{"compound": "Y grain-boundary diffusion in the (10-11)[1-210] symmetric tilt GB of HCP Ru", "method": "RPBE", "remark": "the same calculation in r2SCAN missed its lab check", "segregation energy from the energetically most favorable site in bulk ruthenium (negative if exothermic) [eV]": -0.73}